{"compound": "FeCoNi₆", "space_group": "P4/mmm", "system": "neutral nickel-site vacancy (VNi) (next to 2 Co, 2 Fe and 8 Ni), 32-atom cell, chemical potentials of the pure elements", "method": "PBEsol", "E_f [eV]": 1.83}
{"compound": "AlGa₅Se₅S", "system": "sheet", "method": "PBEsol", "remark": "doubtful", "ionisation energy [eV]": 5.90}
{"compound": "NbS2Cl2", "space_group": "C2/m", "system": "sheet, 2 layers", "method": "SevenNet-0+D3(BJ) (machine-learned potential)", "cleaving energy [J m-2]": 0.34}
{"compound": "α-SnO", "space_group": "P4/nmm", "method": "RPBE+D3", "calculated energy gap [eV]": 0.00, "experiment": "band gap = 0.7 eV (indirect, approximate)"}